Relaxed structures from a DFT study of randomly placed V atoms on Mo sites in Mo (Im-3m); 25.0 per 100 lattice sites

They can include metastable forms, forms that only their symmetry keeps from distorting, and reference structures, such as a clean host or a free molecule. Many lattices were held, and may come from another functional. Learned potentials proposed many of the starting structures, and made any amorphous part.

A periodic cell (150 Mo and 50 V atoms), relaxed in PBEsol with the lattice free:
200
Lattice="-3.0834 -6.1629 -12.3223 3.08 -12.3274 6.163 -13.8705 -1.544 4.6214" pbc="T T T"
V -4.623 -7.7 -10.777
Mo -6.147 -9.215 -9.235
V -3.078 -9.23 -9.237
Mo -6.163 -6.164 -9.231
Mo -3.078 -6.197 -9.219
Mo -1.529 -13.863 -7.696
Mo -7.701 -10.772 -7.685
Mo -4.623 -10.772 -7.689
Mo -1.541 -10.765 -7.69
Mo -13.875 -7.702 -7.703
V -10.79 -7.692 -7.714
Mo -7.696 -7.69 -7.695
Mo -4.603 -7.698 -7.676
Mo -4.623 -4.619 -7.651
Mo -3.098 -15.412 -6.155
Mo -12.329 -12.355 -6.153
Mo -12.34 -9.239 -6.156
Mo -9.243 -9.228 -6.159
Mo -3.092 -9.206 -6.16
Mo -9.237 -6.156 -6.16
Mo -6.17 -15.401 -6.142
Mo -9.254 -12.346 -6.12
Mo -6.162 -12.328 -6.133
Mo -3.076 -12.325 -6.124
V -15.435 -9.25 -6.139
V -6.154 -9.226 -6.144
Mo -12.32 -6.155 -6.148
V -6.131 -6.16 -6.148
V -3.093 -6.151 -6.133
Mo -1.544 -16.962 -4.604
Mo -7.723 -16.935 -4.601
Mo -4.636 -16.946 -4.619
Mo -13.845 -13.883 -4.619
V -10.766 -13.876 -4.608
V -7.715 -13.868 -4.58
V -4.639 -13.861 -4.589
Mo -1.56 -13.852 -4.61
Mo -13.891 -10.762 -4.611
Mo -10.791 -10.801 -4.598
Mo -7.703 -10.799 -4.607
Mo -4.616 -10.787 -4.592
Mo -1.533 -10.781 -4.594
Mo -13.874 -7.716 -4.602
Mo -10.802 -7.701 -4.597
Mo -7.667 -7.7 -4.633
V -4.61 -7.69 -4.626
Mo -1.559 -7.691 -4.634
Mo -7.67 -4.614 -4.632
V -4.617 -4.646 -4.631
Mo -1.557 -4.631 -4.637
Mo -9.254 -18.489 -3.079
Mo -6.178 -18.497 -3.074
Mo -12.31 -15.41 -3.096
V -9.241 -15.381 -3.063
Mo -6.182 -15.375 -3.068
Mo -12.313 -12.327 -3.076
V -9.232 -12.349 -3.078
Mo -6.152 -12.348 -3.063
Mo -0.031 -12.301 -3.078
Mo -3.068 -9.259 -3.059
V -15.4 -9.242 -3.087
V -12.34 -9.225 -3.071
Mo -9.265 -9.244 -3.066
Mo -6.139 -9.246 -3.094
Mo -15.413 -6.179 -3.061
V -12.322 -6.166 -3.056
Mo -9.272 -6.159 -3.074
Mo -6.127 -6.15 -3.117
V -3.083 -6.173 -3.114
V -6.169 -3.086 -3.105
Mo -3.113 -3.108 -3.12
Mo -3.105 -15.374 -3.049
Mo -0.011 -15.406 -3.047
V -3.096 -12.323 -3.044
Mo -10.756 -13.869 -1.557
V -7.696 -13.867 -1.553
Mo -13.855 -7.705 -1.557
Mo -4.598 -7.725 -1.561
Mo -1.526 -7.728 -1.563
Mo -7.722 -4.593 -1.551
Mo -4.625 -4.618 -1.576
Mo -1.546 -4.632 -1.562
Mo -13.861 -16.94 -1.539
Mo -10.777 -16.942 -1.544
Mo -7.717 -16.923 -1.532
Mo -4.61 -16.927 -1.522
V -13.868 -13.86 -1.54
Mo -1.581 -13.852 -1.516
V -4.626 -13.846 -1.545
Mo -13.871 -10.777 -1.538
Mo -10.785 -10.768 -1.55
Mo -7.69 -10.811 -1.546
V -4.591 -10.816 -1.522
V -1.567 -10.789 -1.539
V -10.806 -7.684 -1.532
Mo -7.713 -7.704 -1.546
Mo -13.843 -4.629 -1.543
V -10.806 -4.638 -1.544
Mo -1.543 -1.539 -1.549
Mo -12.326 -18.502 -0.003
Mo -12.323 -15.397 -0.001
V -9.239 -15.402 0.003
Mo -6.162 -15.391 -0.006
V -3.07 -15.413 0.022
V -0.024 -15.43 0.01
Mo -12.337 -12.32 0.003
Mo -9.235 -12.347 -0.017
Mo -6.131 -12.336 -0.007
V -3.093 -12.329 -0.024
Mo -0.025 -12.334 -0.003
Mo -6.13 -9.273 -0.009
V -3.083 -9.286 -0.008
Mo -0.009 -9.265 -0.033
Mo -12.323 -9.217 0.002
Mo -9.261 -9.23 0.015
V -12.323 -6.151 -0.036
Mo -9.295 -6.152 -0.023
Mo -6.173 -6.167 -0.009
Mo -3.082 -6.182 -0.03
Mo 0.009 -6.178 -0.019
V -9.27 -3.075 -0.011
Mo -6.197 -3.055 -0.019
Mo -3.088 -3.064 0.004
Mo 0.001 -3.068 0.017
Mo -10.776 -13.885 1.548
Mo -7.717 -13.887 1.527
Mo -4.602 -13.871 1.531
Mo -1.561 -13.905 1.522
Mo 1.552 -13.859 1.535
V -13.867 -10.78 1.539
Mo -7.702 -10.793 1.549
V -4.615 -10.804 1.516
Mo -1.564 -10.804 1.513
Mo -13.856 -7.718 1.525
V -10.802 -7.707 1.522
Mo -7.734 -7.717 1.541
Mo -4.617 -7.736 1.527
Mo -1.543 -7.722 1.525
Mo -13.864 -4.619 1.509
Mo -10.809 -4.622 1.489
Mo -7.73 -4.595 1.519
Mo -4.632 -4.601 1.534
Mo -1.532 -4.596 1.544
V -7.704 -1.533 1.533
V -4.625 -1.529 1.537
Mo -10.771 -16.946 1.553
Mo -7.725 -16.937 1.566
Mo -10.802 -10.763 1.553
Mo -12.325 -6.183 3.041
Mo -12.326 -15.419 3.1
V -9.243 -15.435 3.088
Mo -6.168 -15.412 3.109
Mo -12.35 -12.314 3.086
Mo -9.251 -12.343 3.102
Mo -6.159 -12.346 3.086
Mo -3.097 -12.348 3.067
Mo 0 -12.323 3.069
V -12.313 -9.252 3.066
V -9.274 -9.255 3.096
Mo -6.181 -9.27 3.079
Mo -3.09 -9.279 3.069
Mo -0.003 -9.27 3.07
Mo -9.27 -6.182 3.064
Mo -6.175 -6.165 3.082
Mo -3.084 -6.165 3.08
Mo 0.004 -6.153 3.086
Mo -12.345 -3.062 3.059
Mo -9.244 -3.06 3.056
Mo -6.172 -3.048 3.07
Mo -7.716 -13.908 4.636
V -4.638 -13.878 4.635
Mo -1.575 -13.862 4.614
Mo -10.786 -10.793 4.627
Mo -7.73 -10.798 4.642
Mo -4.62 -10.81 4.619
V -1.548 -10.796 4.622
Mo 1.55 -10.803 4.603
Mo -10.788 -7.732 4.595
Mo -7.726 -7.731 4.638
Mo -4.627 -7.714 4.647
Mo -1.54 -7.728 4.638
Mo -10.798 -4.609 4.616
Mo -7.711 -4.61 4.62
Mo -13.865 -1.548 4.619
Mo -10.781 -13.876 4.652
V -9.24 -15.415 6.139
Mo -12.312 -9.278 6.144
Mo -6.18 -12.364 6.164
V -12.317 -12.347 6.16
V -9.273 -12.347 6.186
Mo -3.1 -12.337 6.167
Mo -0.016 -12.336 6.17
V -9.245 -9.27 6.154
Mo -6.188 -9.244 6.208
Mo -12.333 -6.15 6.166
V -10.789 -13.872 7.69
Mo -7.729 -13.868 7.685
Mo -10.773 -10.827 7.688
Mo -7.721 -10.783 7.709
V -9.253 -12.336 9.227

A periodic cell (150 Mo and 50 V atoms), relaxed in PBEsol with the lattice free:
200
Lattice="0.0083 -6.1724 -12.3417 -12.332 -6.1561 3.0857 -6.1583 12.3081 -6.1484" pbc="T T T"
V -7.686 4.567 -16.933
Mo -12.314 3.046 -15.408
Mo -9.229 3.052 -15.409
Mo -6.159 3.075 -15.436
Mo -6.149 6.116 -15.388
Mo -16.939 -1.573 -13.861
V -13.883 -1.556 -13.881
Mo -10.8 -1.527 -13.876
Mo -7.694 -1.528 -13.872
Mo -4.612 -1.55 -13.884
Mo -16.928 1.509 -13.856
Mo -13.847 1.507 -13.853
V -10.782 1.538 -13.868
Mo -7.705 1.546 -13.88
Mo -4.625 1.541 -13.889
V -7.688 4.604 -13.857
V -4.633 4.607 -13.882
Mo -10.77 4.575 -13.831
V -15.423 -3.082 -12.34
Mo -12.363 -3.095 -12.331
Mo -9.243 -3.083 -12.325
Mo -6.139 -3.065 -12.324
Mo -3.062 -3.086 -12.329
V -15.407 -0.04 -12.329
Mo -12.328 0.013 -12.339
Mo -9.247 0.016 -12.329
V -6.156 -0.002 -12.319
Mo -3.093 -0.03 -12.326
Mo -15.388 3.063 -12.311
V -12.307 3.061 -12.304
Mo -9.262 3.078 -12.297
Mo -6.17 3.083 -12.341
Mo -9.224 6.139 -12.296
Mo -6.168 6.144 -12.31
Mo -13.863 -7.715 -10.807
Mo -10.778 -7.725 -10.796
V -7.692 -7.724 -10.809
Mo -4.621 -7.749 -10.799
Mo -13.878 -4.628 -10.803
Mo -10.81 -4.633 -10.783
Mo -7.7 -4.644 -10.779
Mo -4.607 -4.631 -10.782
Mo -1.52 -4.648 -10.785
Mo -13.896 -1.551 -10.817
V -1.537 -1.556 -10.773
Mo -10.796 -1.535 -10.779
Mo -7.67 -1.517 -10.785
V -4.606 -1.544 -10.794
Mo -16.945 1.512 -10.764
Mo -13.843 1.543 -10.79
Mo -4.637 1.504 -10.793
V -10.791 1.562 -10.788
Mo -7.71 1.556 -10.786
Mo -13.838 4.61 -10.765
V -10.766 4.572 -10.775
V -7.722 4.629 -10.791
Mo -4.639 4.629 -10.796
V -7.68 7.696 -10.77
Mo -9.244 -9.25 -9.264
Mo -15.411 -3.085 -9.27
Mo -15.423 -0.004 -9.258
V -6.148 -0.007 -9.252
Mo -3.058 -0.031 -9.255
V -12.303 3.065 -9.267
V -9.259 3.076 -9.255
Mo -6.18 3.077 -9.256
Mo -9.229 6.134 -9.253
Mo -12.316 -9.257 -9.245
Mo -12.339 -6.165 -9.238
Mo -9.237 -6.177 -9.232
Mo -6.163 -6.182 -9.244
Mo -3.06 -6.196 -9.242
V -12.331 -3.086 -9.242
Mo -9.258 -3.082 -9.227
Mo -6.152 -3.068 -9.244
Mo -3.065 -3.072 -9.24
Mo -12.312 0.009 -9.249
Mo -9.247 0.029 -9.248
Mo -15.396 3.077 -9.223
Mo -3.083 3.071 -9.242
Mo -12.311 6.125 -9.237
Mo -6.154 6.189 -9.241
V -6.151 9.226 -9.219
Mo -10.798 -7.695 -7.684
Mo -7.7 -7.718 -7.702
Mo -13.855 -4.644 -7.705
Mo -10.78 -4.631 -7.668
Mo -7.71 -4.631 -7.665
Mo -4.605 -4.631 -7.687
Mo -1.545 -4.622 -7.676
Mo -13.864 -1.551 -7.711
V -1.53 -1.551 -7.702
Mo -10.785 -1.549 -7.702
Mo -7.692 -1.536 -7.694
Mo -4.607 -1.544 -7.71
V -16.974 1.547 -7.679
V -10.787 1.544 -7.735
Mo -7.701 1.536 -7.716
Mo -4.621 1.522 -7.705
Mo -13.868 1.56 -7.712
Mo -16.947 4.6 -7.659
V -13.868 4.615 -7.695
Mo -10.792 4.596 -7.743
Mo -7.7 4.622 -7.728
Mo -4.621 4.655 -7.675
V -10.765 7.68 -7.676
Mo -7.665 7.696 -7.69
V -4.631 7.718 -7.714
Mo -12.338 -9.217 -6.154
V -12.31 -6.172 -6.155
V -3.066 -3.087 -6.162
Mo -15.425 0.016 -6.151
Mo -12.322 -0.003 -6.166
Mo -9.24 -0.02 -6.171
V -6.153 -0.003 -6.183
Mo -3.063 -0.041 -6.163
Mo -15.444 3.092 -6.154
Mo -12.337 3.076 -6.198
Mo -9.251 3.062 -6.193
Mo -6.142 3.094 -6.16
Mo -12.321 6.168 -6.173
Mo -9.231 6.173 -6.163
V -6.141 6.181 -6.162
V -6.156 9.212 -6.17
Mo -6.17 -6.182 -6.142
V -9.253 -6.147 -6.14
Mo -12.304 -3.114 -6.142
V -9.234 -3.115 -6.147
Mo -6.161 -3.087 -6.145
Mo -0.021 -3.077 -6.131
Mo -3.056 3.096 -6.132
V -15.403 6.15 -6.147
Mo -9.227 9.201 -6.137
Mo -4.647 7.679 -4.657
Mo -10.797 -7.678 -4.627
Mo -13.833 -4.643 -4.617
V -10.757 -4.636 -4.612
V -7.713 -4.633 -4.625
Mo -4.603 -4.642 -4.612
Mo -10.787 -1.585 -4.615
Mo -7.695 -1.57 -4.619
Mo -4.593 -1.561 -4.639
V -1.524 -1.573 -4.632
Mo -13.873 -1.547 -4.587
Mo -13.904 1.531 -4.611
Mo -10.802 1.53 -4.633
Mo -7.692 1.529 -4.633
Mo -4.605 1.539 -4.623
V -16.951 4.61 -4.607
Mo -13.896 4.627 -4.635
Mo -10.79 4.63 -4.63
V -4.599 4.619 -4.627
Mo -7.68 4.651 -4.643
Mo -13.859 7.702 -4.627
V -10.773 7.693 -4.618
V -7.707 7.713 -4.628
Mo -12.326 -6.159 -3.096
Mo -9.23 -6.158 -3.085
V -12.318 -3.096 -3.07
Mo -9.244 -3.104 -3.096
Mo -6.16 -3.111 -3.057
Mo -3.045 -3.101 -3.105
V -15.44 -0.007 -3.076
Mo -9.243 -0.022 -3.068
Mo -6.157 -0.029 -3.092
Mo -3.052 -0.017 -3.084
Mo -15.445 3.07 -3.071
Mo -12.354 3.085 -3.076
Mo -9.241 3.082 -3.083
Mo -6.131 3.086 -3.091
V -3.074 3.078 -3.085
Mo -18.473 6.118 -3.063
Mo -15.412 6.144 -3.079
Mo -12.321 6.164 -3.074
Mo -9.251 6.185 -3.087
Mo -6.16 6.165 -3.101
Mo -12.366 -0.034 -3.048
Mo -13.855 -4.619 -1.534
Mo -10.775 -4.63 -1.531
Mo -7.681 -4.63 -1.542
Mo -10.807 -1.556 -1.533
V -7.703 -1.565 -1.519
Mo -4.63 -1.592 -1.533
Mo -1.5 -1.574 -1.539
V -13.885 -1.548 -1.526
Mo -13.901 1.53 -1.531
Mo -10.807 1.53 -1.524
Mo -7.697 1.525 -1.532
Mo -4.595 1.526 -1.54
Mo -1.522 1.533 -1.542
Mo -12.295 -6.185 0.011
Mo -12.338 -3.075 -0.004
Mo -9.227 -3.092 0.009
V -6.155 -3.09 0.004
Mo -15.406 -0.017 -0.032
V -12.345 -0.008 0.009
Mo -9.254 -0.023 0.014
Mo -6.176 -0.04 0.004
Mo -3.062 -0.028 0.016
V -10.778 -4.644 1.545

A periodic cell (150 Mo and 50 V atoms), relaxed in PBEsol with the lattice free:
200
Lattice="-0.0029 12.3277 6.1693 -0.0064 6.1548 -12.3202 -15.4203 0.0062 -0.0049" pbc="T T T"
V -0.026 6.155 -12.305
Mo -13.909 7.685 -10.764
Mo -10.792 7.686 -10.797
Mo -7.706 7.699 -10.82
V -4.619 7.712 -10.812
Mo -1.569 7.704 -10.762
Mo -9.277 6.114 -9.25
Mo -6.158 6.164 -9.262
Mo -9.264 9.239 -9.251
Mo -6.13 9.24 -9.272
V -3.089 9.257 -9.263
Mo -12.354 6.145 -9.237
Mo -3.062 6.185 -9.239
V -0.012 6.165 -9.243
Mo -12.358 9.236 -9.222
Mo -0.033 9.229 -9.197
Mo -12.364 12.317 -9.208
Mo -9.26 12.316 -9.228
Mo -13.893 4.62 -7.719
V -10.804 4.586 -7.708
Mo -7.737 4.589 -7.715
Mo -4.614 4.61 -7.709
V -1.537 4.616 -7.716
V -13.908 7.698 -7.704
Mo -10.82 7.692 -7.703
Mo -7.71 7.693 -7.714
Mo -4.591 7.711 -7.737
V -1.521 7.695 -7.701
Mo -13.888 10.78 -7.682
V -10.806 10.783 -7.694
Mo -7.713 10.79 -7.703
Mo -4.597 10.792 -7.722
Mo -1.54 10.791 -7.704
Mo -10.815 13.846 -7.679
Mo -13.915 13.861 -7.68
Mo -7.697 13.89 -7.697
Mo -4.584 13.889 -7.706
V -1.546 13.878 -7.723
Mo -9.277 6.128 -6.163
Mo -6.171 6.149 -6.165
Mo -12.337 6.158 -6.175
Mo -3.066 6.155 -6.173
Mo -0.009 6.181 -6.193
Mo -9.271 9.25 -6.154
Mo -3.053 9.248 -6.177
V -15.419 9.253 -6.163
Mo -12.362 9.266 -6.168
Mo -6.147 9.255 -6.153
Mo -15.413 12.343 -6.167
Mo -3.08 12.342 -6.17
Mo -6.16 15.414 -6.173
Mo -3.083 15.416 -6.19
Mo -0.024 15.411 -6.171
V -12.348 12.335 -6.13
Mo -9.279 12.321 -6.139
Mo -6.147 12.332 -6.149
Mo -12.356 15.391 -6.133
Mo -9.266 15.42 -6.136
Mo -12.359 18.474 -6.149
Mo -13.881 4.629 -4.632
V -10.805 4.599 -4.637
Mo -7.724 4.577 -4.617
Mo -4.63 4.586 -4.607
Mo -1.532 4.619 -4.631
Mo -13.895 7.716 -4.642
Mo -10.8 7.696 -4.617
Mo -7.726 7.697 -4.616
Mo -4.616 7.712 -4.622
Mo -1.52 7.709 -4.614
Mo -13.879 10.828 -4.604
Mo -10.803 10.806 -4.616
Mo -7.712 10.785 -4.602
V -4.611 10.804 -4.614
Mo -1.54 10.79 -4.614
V -13.879 13.873 -4.592
Mo -10.818 13.867 -4.574
Mo -7.718 13.865 -4.597
V -4.618 13.863 -4.619
Mo -1.539 13.873 -4.614
Mo -13.894 16.946 -4.611
V -10.804 16.936 -4.59
Mo -7.735 16.935 -4.63
Mo -4.625 16.948 -4.644
Mo -1.532 16.964 -4.615
Mo -3.118 3.048 -3.055
Mo -12.324 3.091 -3.1
Mo -9.247 3.07 -3.082
V -6.168 3.055 -3.08
Mo -0.016 3.088 -3.075
Mo -6.164 6.133 -3.069
Mo -12.348 6.158 -3.088
Mo -9.273 6.158 -3.084
V -0.014 6.168 -3.073
Mo -15.418 9.249 -3.074
Mo -6.171 9.247 -3.059
Mo -3.075 9.249 -3.068
Mo -12.339 9.284 -3.07
V -9.262 9.269 -3.082
V -12.335 12.344 -3.083
Mo -6.171 12.324 -3.085
Mo -3.09 12.333 -3.077
Mo -15.425 15.412 -3.065
Mo -12.328 15.384 -3.065
V -9.279 15.379 -3.066
Mo -6.181 15.392 -3.081
Mo -3.077 15.403 -3.072
Mo -3.062 6.165 -3.047
V -9.281 12.333 -3.049
Mo -15.387 12.354 -3.043
V -7.686 1.532 -1.569
Mo -10.766 1.566 -1.561
V -10.794 4.621 -1.559
Mo -13.913 7.724 -1.55
Mo -10.795 7.711 -1.552
Mo -10.8 10.832 -1.558
V -13.879 13.853 -1.554
Mo -13.894 1.542 -1.536
V -4.642 1.528 -1.545
Mo -1.574 1.52 -1.521
Mo -13.889 4.642 -1.55
Mo -7.72 4.574 -1.544
Mo -4.62 4.585 -1.512
Mo -1.562 4.638 -1.526
Mo -7.706 7.707 -1.538
Mo -4.608 7.693 -1.515
V -1.551 7.704 -1.516
V -13.885 10.823 -1.534
Mo -7.725 10.788 -1.533
Mo -4.63 10.772 -1.509
Mo -1.524 10.801 -1.513
Mo -7.759 13.846 -1.522
V -10.811 13.873 -1.53
Mo -4.62 13.855 -1.526
V -1.528 13.869 -1.528
Mo -3.09 0.02 -0.018
Mo -12.333 3.094 -0.01
V -9.25 3.076 -0.015
Mo -6.147 3.06 -0.024
V -3.103 3.091 0.028
Mo -0.034 3.073 0.02
Mo -9.258 6.14 -0.013
V -3.09 6.147 0.03
Mo -12.35 6.17 -0.004
Mo -6.138 6.165 0.012
Mo -0.057 6.182 0.016
Mo -3.09 9.216 0.039
Mo -12.358 9.268 -0.01
Mo -9.245 9.268 -0.018
V -6.159 9.25 0.015
Mo -0.025 9.252 0.018
V -9.266 12.343 -0.012
Mo -6.18 12.316 0.03
Mo -3.088 12.317 0.028
V -0.007 12.325 0.006
Mo -12.346 12.353 -0.037
Mo -12.33 15.406 -0.011
Mo -9.29 15.369 -0.001
Mo -6.181 15.372 0.038
Mo -3.08 15.388 0.007
Mo -0.014 15.381 -0.019
Mo -10.796 4.615 1.528
Mo -7.699 4.609 1.524
V -4.609 4.606 1.539
Mo -10.803 7.725 1.542
Mo -7.692 7.718 1.535
Mo -13.909 10.794 1.524
Mo -10.789 10.832 1.53
Mo -7.688 10.812 1.544
Mo -1.56 13.842 1.535
Mo -13.882 13.864 1.512
V -10.78 13.88 1.516
Mo -13.914 4.635 1.556
Mo -1.59 4.648 1.56
Mo -13.924 7.71 1.565
Mo -4.585 7.705 1.551
V -1.551 7.697 1.562
V -4.624 10.789 1.565
Mo -1.562 10.754 1.585
V -4.655 13.845 1.577
V -7.717 13.863 1.561
Mo -6.125 6.161 3.066
V -3.055 6.172 3.062
V -0.042 6.187 3.089
V -3.06 9.229 3.091
V -0.042 9.219 3.098
Mo -12.366 9.261 3.082
Mo -9.243 9.267 3.092
Mo -6.13 9.276 3.072
Mo -12.333 12.346 3.069
Mo -3.115 12.294 3.101
Mo -0.028 12.298 3.107
Mo -9.235 12.352 3.06
Mo -6.163 12.351 3.089
Mo -13.922 10.793 4.62
Mo -10.782 10.795 4.64
V -7.681 10.816 4.616
V -4.62 10.803 4.596
V -1.57 10.767 4.632
Mo -9.244 12.337 6.142
Mo -6.16 12.335 6.136
